Task: estimate the r2SCAN+D3(BJ) result for Hf substituting for Nb in NbTe5 [Cmcm] (1 in 6).
Answer: substitution energy -1.5 eV

Task: estimate the PBEsol result for Co substituting for Rh in YRhAl4Ge2 [R-3m] (1 in 4).
Answer: density of states within about 0.4 eV of the Fermi level 0.286 states/eV per atom

Task: estimate the HSE06 result for a neutral Zn interstitial in Zr8ZnN4 [P-1] (26-atom cell, from the pure elements) (remark: doubtful: it includes the strain energy of another functional's geometry).
Answer: formation energy 1.3 eV

Q: What does r2SCAN give for a sheet of ZrGeSSe3 [Cmc21] (2 layers)?
A: The ionization energy is 5.2 eV.

Q: What does HSEsol give for NbFeS5 [P21/m] (remark: doubtful: the cell's symmetry or starting geometry may have kept it from a lower structure)?
A: The net magnetic moment is 0.2 μB/atom.

Q: What does HSE06 give for Pu4Sb3P [Pm-3m] (remark: doubtful: it includes the strain energy of another functional's geometry)?
A: The energy of mixing from PuSb and PuP in the Fm-3m structure is -121.2 meV/atom.

Q: What does vdW-DF2 give for the (110) surface of Y5PdAl4 [P4/mmm] (5.0 Å film)?
A: The work function is 3.4 eV.

Q: What does r2SCAN give for the (001) surface of Hf6MnZn5 [Immm] (13.7 Å film)?
A: The density of states within about 0.2 eV of the Fermi level is 0.696 states/eV per atom.

Q: What does HSE06 give for Cl(S) in lithium ytterbium sulfide LiYbS2 [R-3m] (on 1 of 14 sublattice sites)?
A: The density of states within about 0.4 eV of the Fermi level is 0.551 states/eV per atom.

Task: estimate the PBEsol result for Ir(Si) in tantalum silicide Ta2Si [I4/mcm] (on 1 of 8 sublattice sites).
Answer: density of states within about 0.4 eV of the Fermi level 0.592 states/eV per atom

Q: What does r2SCAN give for the lanthanum zinc oxide La3ZnO [Imma]?
A: The density of states within about 0.4 eV of the Fermi level is 0.682 states/eV per atom.

Task: estimate the rev-vdW-DF2 result for the Mo-W-Pt-Cu compound MoWPt6Cu4 [I4/mmm].
Answer: density of states within about 0.4 eV of the Fermi level 0.645 states/eV per atom

Task: estimate the r2SCAN+SOC result for the (11-20) surface of VPdS2 [P-6m2] (4.6 Å film) (remark: doubtful: it includes the strain energy of another functional's geometry).
Answer: surface energy 1.1 J/m2

Task: estimate the PBEsol result for Mg4SnS3Te2 [Cm].
Answer: calculated band gap 0.5 eV

Q: What does r2SCAN give for the (101) facet of hafnium tantalum silicide HfTa4Si3 [I4/mcm] (9.0 Å thick)?
A: The work function is 4.1 eV.

Q: What does r2SCAN give for Vac(Ir)^× (site 1 of 2) in Mo-Ir-Pt-Al compound Mo12Ir2PtAl [Pmm2] (32-atom supercell, referenced to the pure elements)?
A: The formation energy is 3.3 eV.

Task: estimate the r2SCAN result for the Co-Ni compound Co3Ni [Pmmn].
Answer: density of states within about 0.2 eV of the Fermi level 0.566 states/eV per atom, spin polarisation near the Fermi level -58.63 % and largest spin moment on one atom 1.843 μB

Task: estimate the rev-vdW-DF2 result for Sn4S4Te3Se [Pm].
Answer: volume 27 Å³/atom

Task: estimate the PBEsol result for the (010) facet of magnesium zinc telluride MgZnTe2 [Pna21] (17.7 Å thick).
Answer: electron affinity 3.4 eV

Task: estimate the r2SCAN result for the (001) facet of LuVO3 perovskite (5.1 Å thick).
Answer: largest spin moment on one atom 1.511 μB

Q: What does r2SCAN give for the Sr-Mg compound Sr4Mg3 [I4/mmm]?
A: The lattice constant a is 4.071 Å, the lattice constant c is 33.92 Å, the density is 2.501 g/cm³, the mean distance to the nearest neighbour is 3.518 Å and the shortest distance between two atoms is 3.238 Å.

Task: estimate the r2SCAN result for the (11-20) facet of barium manganese tungsten oxide BaMnWO6 [P312] (10.2 Å thick).
Answer: largest spin moment on one atom 2.630 μB

Q: What does PBEsol give for the (110) surface of V3AsN [Cmcm] (8.8 Å film)?
A: The work function is 4.0 eV.

Q: What does r2SCAN+D3(BJ) give for the (010) surface of Ag2CdSiSeTe3 [Cm] (17.5 Å film)?
A: The ionization energy is 5.4 eV.